Calculated properties

Calculations on Bi replacing Mo (Bi_Mo) in 3R-MoS2 with DD-RSH-CAM (remark: spin-orbit coupling matters here, and is left out; a charge may not be stable; this method missed its lab check) yield an E(-/2-) - E_VBM of 1.10 eV and an E_CBM - E(-/2-) of 0.22 eV.
With r2SCAN, we obtain for the complex formed by a vacant As site and Si replacing As (Va_As–Si_As) in GaAs (net spin 0 μB at charge 0 and 1 μB at charge -1) (remark: one charge is never the lowest (negative U); this method missed its lab check) an E(0/-) - E_VBM of 0.83 eV and an E_CBM - E(0/-) of 0.12 eV.
Calculations on the complex formed by a vacant Al site and Zn replacing Al (Va_Al–Zn_Al) in AlN (net spin 3 μB at charge -1 and 2 μB at charge -2) with r2SCAN (remark: the spin is unsure; the pair isn't bound at some charges; this method missed its lab check) yield an E(-/2-) - E_VBM of 1.81 eV and an E_CBM - E(-/2-) of 3.09 eV.
With r2SCAN, we obtain for the complex formed by S replacing N and Li replacing Ga (S_N–Li_Ga) in GaN (in its lowest form at each charge) (remark: its two charges lie on unlike sites or axes; not checked against measurements) an E(0/-) - E_VBM of 0.41 eV, a shift per unit pressure of the (0/-1) defect level measured from the valence band edge, ET − EV of -3 meV/GPa and a linear pressure coefficient of E_CBM − ε(0/-1) of 38 meV/GPa.
Calculations on the complex formed by F replacing O and C replacing O (F_O–C_O) in quartz (SiO2) in P3_221 (net spin 1 μB at charge +2 and 0 μB at charge +1, in a metastable form at charge +1) with r2SCAN (remark: one charge is never the lowest (negative U); a lower electronic state was found; the pair isn't bound at some charges; this method missed its lab check) yield an E(2+/+) - E_VBM of 1.82 eV and an E_CBM - E(2+/+) of 4.78 eV.
With DD-RSH-CAM, we obtain for Nb replacing Be (Nb_Be) in wurtzite BeO (remark: less sure for a partly filled d or f shell; a charge may not be stable; the host's gap may be too wide) an E(-/2-) - E_VBM of 9.81 eV, an E_CBM - E(-/2-) of 1.86 eV, an E(2-/3-) - E_VBM of 9.97 eV and an E_CBM - E(2-/3-) of 1.70 eV.
Calculations on the complex formed by H at an interstitial site and F at an interstitial site (H_i–F_i) in cubic In2O3 (net spin 1 μB at charge +1 and 0 μB at charge 0) with DD-r2SCAN (remark: the host itself traps this carrier about as well) yield an E(+/0) - E_VBM of 0.76 eV and an E_CBM - E(+/0) of 2.76 eV.
With G₀W₀@r2SCAN + r2SCAN relaxation energies, we obtain for N at an interstitial site (N_i) in orthorhombic perovskite ZrPbO3 in Pbam (remark: a lower state may be missing; the host's gap is unsure; not converged with the cell's size; not checked against measurements) an E(0/-) - E_VBM of 1.75 eV.
With G₀W₀@r2SCAN + r2SCAN relaxation energies, we obtain for Ta replacing Mg (Ta_Mg) in normal spinel Al2MgO4 (remark: spin-orbit coupling matters here, and is left out; less sure for a partly filled d or f shell; an unsure finite-size correction; the host's gap may be too narrow; not converged with the cell's size; not checked against measurements) an E(3+/2+) - E_VBM of 4.42 eV.
With DD-RSH-CAM, we obtain for Se replacing F (Se_F) in trigonal YOF (remark: the host's gap may be too wide; this method missed its lab check) an E(+/-) - E_VBM of 3.79 eV and an E_CBM - E(+/-) of 4.74 eV.
With HSE06, we obtain for N replacing O (N_O) in A-La2O3 (net spin 1 μB at charge +4 and 2 μB at charge +3, in a metastable form at charge +4) (remark: may be a broken-symmetry spin state; one charge is never the lowest (negative U); the host itself traps this carrier about as well) an E(4+/3+) - E_VBM of 0.18 eV and an E_CBM - E(4+/3+) of 5.06 eV.
Calculations on Ta replacing Hf (Ta_Hf) in ordered Hf0.5Zr0.5O2 in Pc (net spin 1 μB at charge 0 and 2 μB at charge -1) with HISS (remark: this method missed its lab check) yield an E(0/-) - E_VBM of 5.75 eV and an E_CBM - E(0/-) of 0.74 eV.